DFT results

HCHO on Mo(110) in the presence of preadsorbed acac (2.3 ligands/nm²) (1.75 nm² cell, acac: acetylacetonate) was studied in optB88-vdW//rev-vdW-DF2 (remark: the same calculation in rev-vdW-DF2 missed its lab check on clean surfaces; the layer has a lower arrangement that the search missed; the clean surface's cell may differ in width), where its adsorption energy difference from the bare surface (positive if weaker) equals 0.54 eV.

a single W adatom on the Ta(110) surface whose outermost layer is one-quarter Mo was studied in r2SCAN+rVV10 (remark: the added element's arrangement is assumed), where its energy change when the adatom swaps with a surface atom equals -0.496 eV.

the gas-phase proton-transfer reaction BCl3 + CH3C(O)OH → BCl2OC(CH3)(O) + HCl was studied in ωB97M-V//ωB97X-D3(BJ), where its reaction enthalpy ΔHr (298 K) equals -18.9 kJ mol⁻¹, its ΔGr at 1 bar and 100 °C equals -15.5 kJ mol⁻¹, its ΔGr at 1 bar and 200 °C equals -14.3 kJ mol⁻¹, its ΔGr at 1 bar and 300 °C equals -13.2 kJ mol⁻¹ and its ΔGr at 1 bar and 400 °C equals -12.1 kJ mol⁻¹.

Within r2SCAN+rVV10, wurtzite Al0.67Sc0.33N alloyed with Y at 16.7% of the cation sites ((0001) film, εxx = εyy = 0%, single SQS cell (Al24Sc16Y8N48)) is found to have a mean Y charge state from Bader partitioning, positive for electron loss of 1.97 e.

An O atom (bonded to 3 In and 1 Zn; 3.14 Å from the defect) at interstitial H (charge -1; as a hydroxyl; nearest metals Ga at 2.4 Å, Ga at 2.5 Å, In at 2.6 Å, In at 2.9 Å and Ga at 3.3 Å) in amorphous 3:2:1 indium-gallium-zinc oxide was studied in HSE06 on r2SCAN geometries (remark: such values missed their lab check; a learned potential made the glass; metals trap two of the electrons, and in HSE06 such forms are almost never as stable as charge +1), where its ¹⁷O NMR quadrupolar coupling parameter C_Q equals -2.29 MHz.

AlEt3 adsorbed on Si(100)-(2×1), with one F on each dimer atom (adsorbed as the whole molecule, 0.85 per square nanometre) was studied in r2SCAN+rVV10 (remark: at best metastable, as a reacted form is lower in r2SCAN+rVV10), where its deformation energy of the substrate equals 0.09 eV, its distortion energy of the adsorbate, E_dist,ads equals 0.13 eV, its interaction energy of the deformed adsorbate and surface equals -0.96 eV and its E_ads,nl (nonlocal dispersion part of the adsorption energy) equals -0.47 eV.

Within harmonic transition-state theory on rev-vdW-DF2, the reaction SiCl4* → SiCl3* + Cl* on Si-terminated IrSi(011) (axes b < a < c) precovered with 7.6 Cl per nm² (1.57 nm² cell) (remark: this method missed its lab check on clean surfaces' barriers; the barrier may be too high, as the path starts above the reactants' lowest state; the layer rearranges into a higher form than its reference, and a lower one may exist; may be too fast, as any rise to the separated fragments isn't counted) is found to have a log10(k1/s⁻¹), forward step, T = 200 °C of -15.1, a log10(k1/s⁻¹), forward step, T = 300 °C of -10.4, a log10(k1/s⁻¹), forward step, T = 400 °C of -7.1 and a log10 of the reactive sticking coefficient at 300 °C, neglecting site blocking by the layer of -23.6.

(111) cleavage with H occupying interstitial sites on the fracture plane in cubic Ir (iridium) in Fm-3m (1 H per primitive in-plane unit cell (planar density 15.63 × 10¹⁴ cm⁻²), electrically neutral cell, fracture plane between layers originally 2.22 Å apart) was studied in PBEsol on rescaled r2SCAN geometries (remark: not checked against measurements), where its change in rigid work of separation per H atom relative to the pure crystal equals -1.26 eV, its critical stress σc for rigid cleavage, estimated at the r²SCAN peak-stress opening equals 21.7 GPa and its relative change in peak traction compared with the pure crystal, estimated at the r2SCAN peak opening equals -52.0 %.

Within PBEsol on rescaled r2SCAN geometries, P trapped at a vacancy of Ti in TiSi2 in Fddd (remark: not checked against measurements; the lowest interstitial has a host atom off its site, which may take a high barrier to reach; in the undisturbed crystal it would dissolve less, bind to vacancies more strongly and perhaps move faster) is found to have a base-10 logarithm of the number of vacancies per host atom needed to bind half of the phosphorus atoms at 100 °C of -32.4, a base-10 logarithm of the number of vacancies per host atom needed to bind half of the phosphorus atoms at 400 °C of -18.0 and a base-10 logarithm of the number of vacancies per host atom needed to bind half of the phosphorus atoms at 800 °C of -11.3.

Indium-site palladium (Pd_{In}) in bixbyite indium(III) oxide (charge 0, spin 1/2, on the In site with 6 O at a mean 2.18 Å, about Ci symmetry, nucleus: In with 6 O at 2.14 to 2.24 Å, 3.35 Å from the atom with the most spin, mean of 2 alike, the higher in axial coupling's size of 2 such) was studied in r2SCAN on HSE06 geometries, where its atomic spin population (Voronoi partitioning) equals 0.000 electrons.

Within HISS, H interstitial in 5:1:6 (In:Ga:Zn) amorphous In-Ga-Zn oxide (162-atom supercell, sample 5, EF at the CBM, referenced to ½H2) (remark: a learned potential made the glass; the activation energy is too high, to judge by measurements) is found to have a formation energy of the most stable site plus percolation barrier for migration, charge +1 of 0.38 eV.

Within HSE06, a normal Si-Si bond with an extra H atom near the interface of SiO2 on the (001) face of relaxed Si0.25Ge0.75 (d_int = 0.7 Å (in Si0.25Ge0.75, from interface #2)) (remark: one site in one model; the passivant doesn't stay bonded at the defect; the defect moves or rebonds away from this site; its rebonding leaves an atom further out short of a bond; this method missed its lab check) is found to have a (+1/-1) charge transition level above the VBM of Si0.25Ge0.75 of 0.39 eV.

Within r²SCAN, the boron–yttrium complex (B_{Al}–Y_{Al}) in AlN (aluminum nitride) (charge -1, Cs symmetry, local vibrational mode: the 2nd highest of 3, mostly of atoms other than the defect's B, in a phonon gap) (remark: its lab check passed, but had no case like this) is found to have a harmonic vibrational frequency of 607 cm-1 and a harmonic LVM frequency for ¹⁵N instead of ¹⁴N at one nitrogen located 1.60 Å from the defect boron of 600 cm-1.

An O atom (in C5H7O2; bonded to C, and to Al of the surface; accepting an H bond from O; one of 2 alike) of reacted acetylacetone (enol) (split into C5H7O2 (on Al) and H (on O)) on pristine α-Al2O3(1-102) (0.82 nm⁻² coverage) was studied in HSE06 ΔSCF on r2SCAN+rVV10 geometries (remark: not checked against measurements; other products may be lower), where its O 1s binding energy shift relative to O bonded to C in gas-phase acetylacetone equals -0.28 eV.

Within HSE06-D3(BJ)//r2SCAN+rVV10, the reaction O-SiH2(NHtBu)* + NH3 → O-SiH(NH2)(NHtBu)* + H2 (co-reactant's ligand exchange; following O-H* + SiH2(NHtBu)2 → O-SiH2(NHtBu)* + tBuNH2; the grafted Si is bonded to one O of the surface) on SiO2(101) (α-cristobalite, 4.9 single silanols/nm²) (1.63 nm² surface cell) (remark: not checked against measurements) is found to have a ΔE_ads of the pre-reaction complex (negative when bound) of -0.69 eV and a reaction energy from separated reactants to separated products of -0.69 eV.

The magnesium–hydrogen complex (Mg_{B}–H_{i}) in hexagonal boron nitride (at the measured lattice, charge -1, spin 1/2, about Cs symmetry, nucleus: N with 3 B at 1.43 to 1.48 Å, 1.48 Å from the atom with the most spin, mean of 2 alike) was studied in PBEsol on HSE06 geometries (remark: this charge is never the stable one), where its ¹⁴N Fermi contact hyperfine constant equals 8.73 MHz, its ¹⁴N anisotropic hyperfine constant b (A∥ = a + 2b) equals 1.73 MHz, its ¹⁴N quadrupole coupling constant e²qQ/h equals -0.46 MHz and its atomic spin population (Voronoi partitioning) equals 0.044 electrons.

S on N's site next to a vacancy of Ga in wurtzite GaN in P63mc (net spin 1 μB at charge -1 and 0 μB at charge -2) was studied in HSE06, where its (−/2−) defect level above the top of the valence band equals 1.88 eV and its (−/2−) defect level below the bottom of the conduction band equals 1.33 eV.

Y on Si's site in zinc-blende SiGe in F-43m (an ordered alloy, charge 0, spin 1/2, about Cs symmetry, nucleus: Si with 4 Ge at 2.39 to 2.40 Å, 5.5 Å from the atom with the most spin, mean of 3 alike) was studied in r2SCAN on HSE06 geometries (remark: sensitive to the k-mesh; rough, as it's sensitive to the k-mesh; the isotropic part lacks core polarization), where its ²⁹Si Fermi contact term equals -25.4 MHz and its ²⁹Si anisotropic HFCC A_aniso (A∥ = A_iso + 2A_aniso) equals -3.64 MHz.

Within LAK with a full core hole on r2SCAN geometries, an O atom (neighbours Ga at 1.86 Å (which has 4 O), Ga at 1.90 Å (4 O), Zn at 2.03 Å (4 O), Zn at 2.27 Å (4 O)) in underdense amorphous InGaZnO4 of density 5.24 g/cm³ (sample 7, generated by quenching, no defect introduced, smeared by 1 eV, energy axis anchored to the peak position measured for ZnO) (remark: such values missed their lab check; a learned potential made the glass) is found to have an E_onset (O K-edge, σ = 0.25 Mb) of 532.86 eV, an intensity-weighted mean energy of the O K-edge absorption (528–548 eV) of 538.55 eV, an oxygen K-edge absorption peak energy (1st of 3 peaks) of 535.4 eV, a photon energy of O K-edge absorption peak 2 of 3 of 538.0 eV and an oxygen K-edge NEXAFS peak position (3rd peak out of 3) of 546.3 eV.

Within ωB97X-D3(BJ), the gas-phase ligand-exchange reaction InCl3 + SiF4 → InCl2F + SiClF3 is found to have a reacting In-Cl bond length in reactant 1 of 2.28 Å, a Mayer bond order (MBO) of the reactive In–Cl bond in the first reactant of 1.06, a Hirshfeld charge q_In in reactant 1 of 0.67 e, a r(Si-F) for the reacting bond of reactant 2 of 1.57 Å, a Si–F Mayer bond order in the second reactant (reacting bond) of 1.20 and a silicon partial charge in reactant 2 (Hirshfeld scheme) of 0.69 e.

Within RPBE, CdSe in F-43m (in shear on (111) along [1-10], other stresses relaxed) is found to have a true (Cauchy) shear stress when sheared by 1.4% of 0.15 GPa, a true (Cauchy) shear stress when sheared by 3.5% of 0.38 GPa, a true (Cauchy) shear stress when sheared by 7% of 0.75 GPa, a true (Cauchy) shear stress when sheared by 10.5% of 1.10 GPa, a true (Cauchy) shear stress when sheared by 14% of 1.42 GPa and a true (Cauchy) shear stress when sheared by 17.5% of 1.70 GPa.

Within r²SCAN, a Si vacancy with 2 N in place of 2 C beside it near the interface of nitrided SiO2 on the polar faces of 4H-SiC (3.2 Å from interface 1 into the 4H-SiC, Si-face (0001) 4H-SiC in contact with nitrided SiO2) (remark: one site in one model; shallow levels aren't counted; a broken-symmetry spin state) is found to have a thermodynamically stable charge state with EF at the 4H-SiC valence band maximum of 0.00 e and a thermodynamically stable charge state with the Fermi level at the 4H-SiC CBM of -2 e.

Within HSE06-D3(BJ)//r2SCAN+rVV10 with a ωB97M-V cluster correction, the etch step (*Ge)2(*GeH)Ge(SH) + HBr(g) → (*Ge)2(*GeH)GeBr + H2S(g) (HBr replacing SH) on Ge(100)-(2×1), with one SH and one H on each dimer, and every SH on the same side of the row (at the Ge that starts bonded to S at 2.27, Ge at 2.45, Ge at 2.46 and Ge at 2.51 Å, whose 2.27 Å bond breaks, 1.28 nm² cell) (remark: not checked against measurements) is found to have a ΔE_ads prior to reaction (< 0 when bound) of -0.31 eV, a reaction energy from separated reactants to separated products of -0.40 eV, a reaction energy ΔEr (free reactants to adsorbed products, desorption excluded) of -0.63 eV and an E_des of the gaseous product of 0.23 eV.

V_O defect in amorphous In-Ga oxide, In/Ga = 3/1 (180-atom model no. 2) was studied in HSE06 (relaxed in HSE06) + transition-state theory with r2SCAN prefactors (remark: a learned potential made the glass; not checked against measurements), where its lg(D0 / cm² s⁻¹), charge state +2, Arrhenius fit over 100–400 °C equals -0.5.